1. tin-alloyed rutile TiO2 containing 1 Sn in place of Ti per 8 formula units, P1 structure, (101) film constrained to the MoO2 lattice, directions refer to the ideal rutile unit cell: LDA (remark: the same calculation in r2SCAN+rVV10 missed its lab check; for one orientation of the dopants; the cell is polar, so this may be a frozen ferroelectric's response; r2SCAN+rVV10 missed a lab check of how strain shifts anatase's soft mode; undoped rutile TiO2 comes out much too soft) soft-mode frequency along a 53 cm-1, soft-mode frequency along b 53 cm-1, soft-mode frequency along c 109 cm-1, soft-mode share of the ionic permittivity along a 0.41, soft-mode share of the ionic permittivity along b 0.43, soft-mode share of the ionic permittivity along c 0.42
2. am-Ga2O3, O atom (bonded to 3 Ga; 3.01 Å from the defect) at interstitial H (charge +1; as a hydroxyl; nearest metals Ga at 2.3 Å, Ga at 2.6 Å, Ga at 2.7 Å, Ga at 2.8 Å and Ga at 2.9 Å): HSE06 on r2SCAN geometries (remark: such values missed their lab check; a learned potential made the glass; includes a lasting rearrangement of the glass) quadrupole coupling C_Q of ¹⁷O 6.35 MHz
3. gas-phase dissociation Si(O)MeF⁺ → Si(O)Me⁺ + F: ωB97M-V//ωB97X-D3(BJ) (remark: not checked against measurements) dissociation energy at 0 K 4.12 eV
4. interstitial K in fluorinated silica glass (SiOF) containing 7% F, electron chemical potential at midgap: DD-PBE0 on r2SCAN geometries (remark: not checked against measurements; the glass is a bond-switching model) most stable charge state 1 e
5. Cu (Fm-3m), H migration by the interstitial mechanism, path: the lowest for long-range travel: r²SCAN (remark: the same calculation in PBEsol missed its lab check) lowest principal value of the saddle's elastic dipole less the ground state's orientation average (positive if it expands the crystal) -0.2 eV, middle principal value of the saddle's elastic dipole less the ground state's orientation average (positive if it expands the crystal) 2.2 eV, highest principal value of the saddle's elastic dipole less the ground state's orientation average (positive if it expands the crystal) 2.2 eV
6. amorphous Hf0.5Zr0.5O2 on an amorphous SiO2 substrate, mean line of the regular O atoms inside the amorphous SiO2 in a stack: HSE06 ΔSCF (remark: one small model of the interface; includes this model's interface dipole) core-level O 1s binding-energy shift (relative to the mean line inside the amorphous Hf0.5Zr0.5O2) 1.87 eV
7. iridium vacancy on the Ir/Si-terminated (010) face of IrSi in the MnP structure, ideal, unreconstructed surface: RPBE (remark: not checked against measurements; the perfect crystal would probably distort at 0 K; this ideal face wouldn't be stable in equilibrium; the crystal distorts easily, so it may depend on the cell; may not be converged with the cell's size) effective formation energy (against the bulk, stoichiometric crystal at 300 °C) 0.70 eV
8. clean Si(111)-2×2 with adatoms, band of the scissor of SiH2 bonded to two Si (one mode per cell) at the reacting site after the step Si2H6(g) → Si2H5* + H* (at an adatom and the nearest rest atom (bare Si and bare Si)), cell area 1.5 nm²: rev-vdW-DF2 (remark: the product may have lower forms) harmonic wavenumber 879 cm-1
9. α-cristobalite SiO2(101) with 4.9 Q3 silanols (single Si-OH) per nm², reaction O-InMe2* + H2O → O-InMe(OH)* + CH4 (co-reactant's ligand exchange; following O-H* + InMe3 → O-InMe2* + CH4; the grafted In is bonded to one O and one OH of the surface), 1.63 nm² surface cell: r2SCAN+rVV10 zero-point correction to the activation barrier (from the adsorbed state) -0.14 eV, zero-point correction to the transition-state energy (relative to the separated reactants) -0.02 eV, zero-point correction to the adsorption energy before reaction 0.12 eV, zero-point correction to the reaction energy (from the separated reactants to the separated products) 0.01 eV
10. monoclinic HfO2 (P21/c), P on O's site, charge 0, spin 1/2, on the O site with 3 Hf at a mean 2.08 Å, about C1 symmetry, nucleus: O with 3 Hf at 2.06 to 2.15 Å, 3.12 Å from the atom with the most spin: PBEsol on HSE06 geometries (remark: this charge is never the stable one) isotropic ¹⁷O hyperfine coupling a -7.43 MHz, axial ¹⁷O hyperfine coupling b (A∥ = a + 2b) -3.19 MHz, quadrupole coupling eQVzz/h of ¹⁷O -0.64 MHz, net spin on the atom (in its Voronoi cell) 0.029 electrons
11. am-InGaZnO4, In atom (neighbours O at 2.11, 2.11, 2.14, 2.17 and 2.20 Å; nearest metal Ga at 3.07 Å; 4.45 Å from the defect) at an O vacancy (charge +1; the missing O was bonded to 1 In, 1 Ga and 1 Zn; nearest metals Zn at 1.9 Å, Ga at 2.0 Å, In at 2.6 Å, Ga at 2.6 Å and In at 2.9 Å): HSE06 on r2SCAN geometries (remark: a learned potential made the glass; it may ionize in a larger cell; this form is never the stable one in HSE06) net s spin on the atom (in its PAW sphere) 0.004 electrons, net p spin on the atom (in its PAW sphere) 0.002 electrons, net d spin on the atom (in its PAW sphere) 0.001 electrons
12. amorphous In-Ga-Zn-O (In:Ga:Zn = 3:1:2), Zn atom (bonded to 3 O; to 4 O without the defect; 2.37 Å from the defect) at an O vacancy (charge 0; the missing O was bonded to 1 In, 1 Ga and 2 Zn; nearest metals Ga at 1.8 Å, Zn at 1.9 Å, Zn at 2.4 Å, In at 2.5 Å and In at 3.4 Å): HSE06 on r2SCAN geometries (remark: such values missed their lab check; a learned potential made the glass) quadrupole coupling C_Q of ⁶⁷Zn 51.0 MHz
13. alpha-Al2O3 (#167), O interstitial adjacent to a Si dopant on an Al site, most stable geometry for each charge state: DD-r2SCAN (remark: not checked against measurements) lowest principal value of the elastic dipole (positive if it expands the crystal) (charge +1, Fermi level at the valence band top) 4.2 eV, middle principal value of the elastic dipole (positive if it expands the crystal) (charge +1, Fermi level at the valence band top) 10.5 eV, highest principal value of the elastic dipole (positive if it expands the crystal) (charge +1, Fermi level at the valence band top) 23.2 eV
14. vacancy on the Se site of free-standing puckered single-layer SnSe: r2SCAN+rVV10 most stable charge with Fermi level in mid gap 0.00 e
15. acetic acid adsorbed on hydroxylated bixbyite In2O3(111), with 3.4 bridging OH per nm², coverage 0.56 per nm², reacted: split into C2H3O2 (on In) and H (on O), 1 O-H bond opened: r2SCAN+rVV10 (remark: not checked against measurements; other products may be lower) reactive adsorption energy from the gas (negative if exothermic) -1.94 eV
16. cubic RhAl (#221), slip by 1/2[1-11] on the (110) plane, ε_xx = ε_yy = −2%, with x and y in the plane: r²SCAN (remark: not checked against measurements; the energy rises all the way to the end) unstable stacking fault energy (relaxed only along the normal) 1190 mJ/m², fraction of the slip at the energy's maximum (relaxed only along the normal) 1
17. aqueous-phase C4H6O4, singlet, protonated at carboxyl O ×2; ligand, in any protonation state: succinate: ωB97M-V/SMD//B3LYP-D4 with no outer waters intrinsic atomic orbital charge on the most negative donor atom -0.60 e, intrinsic atomic orbital charge on the most positive H 0.429 e
18. hexagonal TiP (#194), structure optimized with r2SCAN: r²SCAN mean Fermi velocity 3.74 ×10⁵ m/s
19. amorphous oxide of In and Zn in the atomic ratio 1:3, O atom (neighbours Zn at 1.95 Å (which has 4 O), Zn at 1.99 Å (4 O), Zn at 2.00 Å (4 O), Zn at 2.02 Å (4 O); 2.69 Å from the defect) at interstitial H (charge 0; as H on metal; nearest metals Zn at 1.7 Å, Zn at 2.1 Å, Zn at 2.5 Å, Zn at 2.8 Å and Zn at 3.1 Å): HSE06 on r2SCAN geometries (remark: a learned potential made the glass; the structure isn't a minimum in HSE06; this form is never the stable one in HSE06) net s spin on the atom (in its PAW sphere) 0.003 electrons, net p spin on the atom (in its PAW sphere) 0.069 electrons
20. the gas-phase dissociation SeH(NHMe) → Se(NHMe) + H: PBE0-D3(BJ)//ωB97X-D3(BJ) (remark: not checked against measurements) bond dissociation energy at 0 K 2.65 eV
21. clean TiN (100) facet, (2,4-dimethylpentadienyl)(ethylcyclopentadienyl)ruthenium adsorbed on a full inhibitor layer of bis(dimethylamino)dimethylsilane (bound by SiMe2(NMe2)2 → SiC4H12N* + C2H6N*; 1.1 per nm²), less one molecule per cell,, 1.78 nm² supercell, gas pressure 10 Pa: transition-state theory on optB88-vdW//r2SCAN+rVV10 (remark: not checked against measurements; its electronic state is in doubt; with estimated vibrations) log10 of the equilibrium fractional coverage by the intact molecule, ignoring reactions (250 °C) -3.4
22. amorphous In-Ga oxide (In:Ga = 3:1), 12 O atoms (those within 4 Å of the defect) at interstitial H (charge -1; as H on metal; nearest metals Ga at 1.7 Å, In at 1.7 Å, Ga at 2.6 Å, In at 2.9 Å and In at 3.4 Å): r²SCAN (remark: not checked against measurements; a learned potential made the glass; usually not the lowest form at this charge; includes a lasting rearrangement of the glass; without the cell's charged background, about 0.2 eV higher per unit of positive charge) mean initial-state O 1s binding-energy shift (relative to the same atoms without the defect) -0.17 eV
23. five-coordinate site of α-AlF3(01-12), reaction Al* + 3 F* + 3 HCl(g) → Al vacancy + AlCl3(g) + 3 HF(g) at a top Al atom (originally bonded to 5 F), 1.92 nm² surface cell: ωB97M-V//r2SCAN+rVV10 (remark: r2SCAN+rVV10 missed its lab check on which materials etch) overall reaction energy per atom removed 6.12 eV
24. N2 on AlN(0001) where each top Al atom carries either NH2 (three in four) or NH3 (one in four), molecular adsorbate, areal density 1.00 nm⁻²: r2SCAN+rVV10 (remark: the slab has an unscreened polarization field) shortest nonbonded distance from adsorbate N to surface H 2.89 Å, largest change in N-N bond length on adsorption 0.001 Å
25. otherwise H-covered Ge(001)-2×1, reaction Cl* + H* → HCl(g) (recombinative desorption; both atoms leave one Ge atom) with both atoms from the first of two neighbouring top atoms that aren't dimerised (GeH-Cl and GeH-H), 2.56 nm² cell: RPBE//r2SCAN+rVV10 (remark: r2SCAN+rVV10 missed its lab check on barriers) activation barrier 1.62 eV, reverse barrier (from the adsorbed products) 0.81 eV
26. 4H-SiC(0001), with one OH on each top Si atom, Hf atom (bonded to 4 F, and to 3 O of the surface) of intact adsorbed HfF4, coverage 1.02 per nm²: r2SCAN on r2SCAN+rVV10 geometries (remark: an idealized termination) Bader charge of Hf (ground state) 2.76 e, Bader charge of Hf (with the core hole, counting its charge) 3.00 e, adsorbate's gain of Bader electrons with the core hole (which overstates the charge transfer) 0.25
27. COOH adsorbed on Si-terminated tetragonal WSi2(112): rev-vdW-DF2 net Bader charge on the adsorbate -0.86 e, work function change on adsorption (one adsorbate per 1.24 nm²) 0.12 eV, highest harmonic wavenumber of the adsorbate 2887 cm-1
28. cubic Rh (#225), vacancy, at the energy minimum of the migration path: RPBE (remark: the same calculation in PBEsol missed its lab check) isotropic principal value of the elastic dipole (positive if it expands the crystal) -7.3 eV
29. bismuth atom replacing selenium in a free-standing 2H-WSe2 monolayer: rev-vdW-DF2 most stable charge with Fermi level in mid gap -1 e
30. bare (0001) face of ruthenium, reaction [C4H9S]* + Ru(EtCp)(NC4H4) → EtCp* + [C4H9S]Ru(NC4H4) (Ru(EtCp)(NC4H4) = (ethylcyclopentadienyl)(pyrrolyl)ruthenium) at a full inhibitor layer of butanethiol (bound by BuSH → C4H9S* + ½ H2; 5.7 per nm²), less one molecule per cell,, 1.57 nm² supercell, gas pressure 10 Pa: transition-state theory on rev-vdW-DF2//r2SCAN+rVV10 (remark: not checked against measurements; an inhibitor lifts off the surface, over an unknown barrier; from a constrained structure, not a true saddle; includes a rearrangement of the surface; the top may be a constrained point on the way into the layer; with estimated vibrations) log10 of the rate constant of the reaction from the adsorbed state in s⁻¹ (250 °C) -16.6
31. the gas-phase dissociative ionization e⁻ + AlMe(NH2) → Al(NH2) + CH3⁺ + 2 e⁻: CCSD(T)//ωB97X-D3(BJ) (remark: not checked against measurements) thermochemical threshold energy at 0 K 11.43 eV
32. amorphous WO3 with 4.1 OH per nm² (a model of tungsten's native oxide), reaction Hf(NMe2)4 → HfC8H24N4(H2)* (in which the surface's O-H bond parts, with what it took from the surface in brackets; Hf(NMe2)4 = tetrakis(dimethylamido)hafnium) at a full inhibitor layer of acetic acid (bound by AcOH + OH* → C2H3O2* + H2O; 3.4 per nm²), less one molecule per cell,, 1.46 nm² cell, gas at 10 Pa: transition-state theory on optB88-vdW//r2SCAN+rVV10 (remark: not checked against measurements; one patch of a glass that a learned potential made; with estimated vibrations) log10 of the rate constant of the reaction from the adsorbed state in s⁻¹ (250 °C) 6.0